Computed values

formula, space group, case, method, remark, defect formation enthalpy ΔH_f [eV]
AgBrCl, -, "neutral Ag vacancy in a sheet, 36-atom cell, from the pure elements", PET-OMat-S (machine-learned potential), -, 1.46
W2MoVTe8, "P3m1, No. 156", "neutral vanadium antisite on the W site (site 1 of 2), vs. pure elements, 36 atoms/cell", PBEsol, doubtful: it includes the strain energy of another functional's geometry, -0.65
La2Ni3IrSn4, "P-4m2, No. 115", "neutral La vacancy, vs. pure elements, 30 atoms/cell", HSE06, doubtful: it includes the strain energy of another functional's geometry, 4.56
MgB2F8, "C2/m, No. 12", "neutral F vacancy (site 1 of 3), vs. pure elements, 33 atoms/cell", optPBE-vdW, doubtful: it includes the strain energy of another functional's geometry, 6.52